Calculated properties

A slab cut parallel to the (001) plane of Sc2N (~7 Å thick, outermost Sc replaced by Ga) was studied in PBEsol, where its vacuum work function equals 3.19 eV. Within PBEsol, the (11-20) surface of Ba2Pd6GeAs (R-3m) (10.0 Å film) is found to have a vacuum work function of 3.98 eV. Within HSE06, PtNi5Al6(010) (Cmmm) (12.3 Å thick layer) is found to have a vacuum work function of 4.88 eV. A Cl_S center in a sheet of Mg2Ga2S2Se3 (x_Cl = 12.5%) was studied in r2SCAN+D3(BJ) (remark: doubtful: the k-mesh, or the interpolation on it, may be too coarse), where its vacuum work function equals 3.74 eV. Y3AsS2(100) (Immm) (3.9 Å thick layer) was studied in r²SCAN, where its vacuum work function equals 2.68 eV. The (10-10) surface of MgLaZn (P-62m) (6.4 Å film) was studied in r2SCAN+SOC, where its vacuum work function equals 2.71 eV. Within r²SCAN, the (101) surface of RhNi4 (I4/mmm) (10.0 Å film) is found to have a vacuum work function of 4.44 eV. An atomically thin sheet of WMoVSe6 (Cm) (2L) was studied in LDA (remark: doubtful), where its vacuum work function equals 5.68 eV. Within HSE06, B2 OsAl(110) (8.5 Å thick layer) is found to have a vacuum work function of 4.88 eV. Within LDA, ZrTiGeSi3(100) (C2) (4.3 Å thick layer) is found to have a vacuum work function of 4.23 eV. Ca2PtAu(110) (P4/mmm) (5.0 Å thick layer) was studied in HSE06, where its vacuum work function equals 2.70 eV. Within HSE06, Ca2Mg5Y(100) (I4/mmm) (5.3 Å thick layer) is found to have a vacuum work function of 3.23 eV. Within PBEsol, Nb2VWC3(11-20) (R3m) (6.1 Å thick layer) is found to have a vacuum work function of 3.79 eV. Within optPBE-vdW, the (110) surface of Ta2Co2AlSb (I-42d) (6.1 Å film) is found to have a vacuum work function of 4.48 eV. Pt3In2Sb(010) (Cmcm) (3.5 Å thick layer) was studied in PBEsol, where its vacuum work function equals 4.29 eV. Within vdW-DF3-opt1, the (111) surface of Se (Pm-3m) (9.7 Å film) (remark: doubtful) is found to have a vacuum work function of 6.03 eV. In experiments on Se (grey, P3121), the work function is 5.9 eV. SnTe3(110) (P4/mmm) (12.6 Å thick layer) was studied in HSE06 (remark: doubtful), where its vacuum work function equals 4.56 eV. TiPtSi2(100) (Pmn21) (4.0 Å thick layer) was studied in r²SCAN, where its vacuum work function equals 4.65 eV. Within HSE12s, Pt2SnBi(11-20) (P-6m2) (10.6 Å thick layer) is found to have a vacuum work function of 4.55 eV. The (010) surface of Nb2Sn3 (Cmce) (10.1 Å film) was studied in r²SCAN, where its vacuum work function equals 4.83 eV. An atomically thin sheet of ordered PtS1.25Te0.75 (Pm) (2L) was studied in rVV10 (remark: doubtful), where its vacuum work function equals 4.70 eV. A slab cut parallel to the (10-10) plane of ScZr2N3 (thickness ≈ 11 Å, indexed as {211} in the underlying cubic cell, C substituted for the outermost N) was studied in HSE06, where its vacuum work function equals 3.88 eV. ZrAuZn2(110) (Fm-3m) (4.5 Å thick layer) was studied in PBEsol, where its vacuum work function equals 4.14 eV. Within r2SCAN+SOC, the (001) surface of ZrMoGe (Pnma) (16.6 Å film) is found to have a vacuum work function of 4.16 eV. The (100) surface of SrPtAuAl5 (Imm2) (8.2 Å film) was studied in PBEsol, where its vacuum work function equals 4.13 eV. MgRh2(10-10) (P63/mmc) (4.4 Å thick layer) was studied in rev-vdW-DF2, where its vacuum work function equals 4.37 eV. CoAuIn3(11-20) (P3m1) (9.0 Å thick layer) was studied in r²SCAN, where its vacuum work function equals 4.42 eV. A slab cut parallel to the (001) plane of VW (thickness ≈ 9 Å, indexed as {110} in the underlying cubic cell, Ti substituted for the outermost V) was studied in PBEsol, where its vacuum work function equals 4.86 eV. ScBiSe(110) (P4/nmm) (8.1 Å thick layer) was studied in HSE06, where its vacuum work function equals 3.74 eV. Sc4IrCu2Al(10-10) (R-3m) (4.0 Å thick layer) was studied in HISS, where its vacuum work function equals 3.21 eV. A slab cut parallel to the (11-20) plane of Y2PtTe (~12 Å thick, indexed on the ordered crystal's axes) was studied in MS-B86bl, where its vacuum work function equals 3.17 eV. Within r²SCAN, a (10-10) film of CaHgSn (about 8 Å thick, with Cd for the outermost Hg) is found to have a vacuum work function of 4.11 eV.